Simulation summary

Compound & Space group & Functional & Result \\
\hline
Hf2Ir5Pt & Pbam & r2SCAN & density of electronic states g(E) within roughly 0.4 eV on either side of the Fermi level 0.545 states/eV per atom \\
cubic NbMnFeAl & F$\bar{4}$3m & PBEsol & density of electronic states g(E) within roughly 0.4 eV on either side of the Fermi level 0.925 states/eV per atom; spin polarization near the Fermi level -53.34 %; largest local magnetic moment (spin contribution) 0.680 μ_B \\